HgPbBaO2I2 (space group Cm, monoclinic) by MACE-MPA-0+D3(BJ) (machine-learned potential) → ΔHf -1.55 eV/atom
C10H8N2Te2 (space group P21/c, monoclinic) by r²SCAN+D3(BJ) (remark: doubtful: it includes the strain energy of another functional's geometry) → ΔHf 0.06 eV/atom
TaPb2AlO6 (space group Fm-3m, cubic) by r²SCAN → ΔHf -2.43 eV/atom
BiNS2Cl6 (space group Immm, orthorhombic) by PET-OMAD-S+D3(BJ) (machine-learned potential) → ΔHf -0.39 eV/atom
MgAl2Se4 (space group R-3m) by r²SCAN+rVV10 (remark: doubtful: it includes the strain energy of another functional's geometry) → ΔHf -1.13 eV/atom
AlFe2Mn (space group P4/mmm, tetragonal) by PET-OMat-S (machine-learned potential) → ΔHf -0.17 eV/atom
Co5Si (space group P-3m1, trigonal) by mBEEF (remark: doubtful: it includes the strain energy of another functional's geometry) → ΔHf -0.24 eV/atom
Al5Co2 (space group R-3m, rhombohedral), spin-polarized, FM by GGA-PBEsol → ΔHf -0.16 eV/atom; vs lab value: Al5Co2 (ε, P63/mmc): formation enthalpy -294 kJ/mol, or -0.435 eV/atom